Crystal, Space group, System, observed, Method, Result
Br4 Cl1 Mo1, "P-1, #2", -, -, r2SCAN+U+rVV10, density 4.39 g/cm³; energy above competing phases 132 meV/atom
yttrium aluminum nitride YAl3N4, "Cmc21, #36", -, -, r2SCAN, density 4.08 g/cm³; energy above competing phases 54 meV/atom; cohesive energy 5.92 eV/atom
strontium carbide SrC3, "C2/m, #12", -, -, r2SCAN+rVV10, density 3.29 g/cm³; energy above competing phases 6 meV/atom; cohesive energy 6.40 eV/atom; states at Fermi level 0.15 per eV per atom
FeVO2(OH)2, Pm, -, -, r2SCAN+U, density 4.31 g/cm³; energy above competing phases 11 meV/atom
Ge1 Si2 Te3, "R3m, #160", -, -, optB86b-vdW, density 5.20 g/cm³; energy above competing phases 72 meV/atom; states at Fermi level 0.06 per eV per atom
Cr3 Cu1 S4 Te1, "Pna21, #33", -, -, r2SCAN, density 4.79 g/cm³; energy above competing phases 84 meV/atom; cohesive energy 3.91 eV/atom
silver chromium vanadium sulfide Ag2CrV3S8, "R3m, #160", -, -, r2SCAN+rVV10, density 4.37 g/cm³; cohesive energy 4.41 eV/atom; states at Fermi level 0.517 per eV per atom
Ca2GaSnN3, Pnma, -, -, r2SCAN, density 4.96 g/cm³; energy above competing phases 43 meV/atom; cohesive energy 4.25 eV/atom
barium aluminum iodide BaAl2I8, "P-4n2, #118", -, -, r2SCAN, density 3.40 g/cm³; energy above competing phases 11 meV/atom; cohesive energy 2.91 eV/atom
manganese iron iridium oxide MnFe2IrO6, "C2/m, #12", -, -, r2SCAN+U, density 6.95 g/cm³; energy above competing phases 120 meV/atom; states at Fermi level 0.35 per eV per atom
Ir2 O8 Sb3, "Cc, #9", no spin, -, r2SCAN+rVV10, density 9.35 g/cm³; cohesive energy 4.73 eV/atom; states at Fermi level 0.202 per eV per atom
Nb-W-Co compound NbWCo2, "P-3, #147", -, -, r2SCAN, density 11.67 g/cm³; energy above competing phases 51 meV/atom; cohesive energy 5.98 eV/atom; states at Fermi level 0.53 per eV per atom
indium tungsten nitride In2WN4, "Pmn21, #31", no spin, -, r2SCAN, density 6.63 g/cm³; cohesive energy 4.71 eV/atom
brookite TiO2, Pbca, -, density = 4170 kg/m³ (brookite); TiO2 (phase not stated): cohesive energy = 6.47 eV per atom, r2SCAN, density 4.12 g/cm³; energy above competing phases -146 meV/atom; cohesive energy 6.78 eV/atom
Mo-Cr-Rh-Pt compound Mo3CrRh11Pt, "Amm2, #38", -, -, r2SCAN, density 12.35 g/cm³; energy above competing phases 25 meV/atom; cohesive energy 5.60 eV/atom; states at Fermi level 0.91 per eV per atom
barium calcium palladium oxide BaCaPd2O5, "P4/nbm, #125", -, -, r2SCAN, density 6.41 g/cm³; energy above competing phases 125 meV/atom; cohesive energy 4.62 eV/atom; states at Fermi level 0.06 per eV per atom